Calculated properties

| Crystal | Symmetry | Functional | Remark | Result |
|---|---|---|---|---|
| trigonal Hf<sub>2</sub>BBi<sub>2</sub> | P-3m1, #164 | r²SCAN | - | ΔH<sub>f</sub> -0.46 eV/atom |
| Si defect model 788226 (atoms added: 1 B and 1 Sb, atoms removed: 4 Si) | - | PBEsol | - | energy referenced to the starting point -1.46 eV |
| orthorhombic LuCuGa<sub>3</sub> | Cccm, #66 | r²SCAN | - | total magnetic moment per atom 0.00 μ_B/atom |
| rhombohedral Cs<sub>4</sub>Bi<sub>5</sub>Te<sub>10</sub> | R-3m, #166 | r²SCAN | the magnetic order is undecided | total magnetic moment per atom 0.04 μ_B/atom |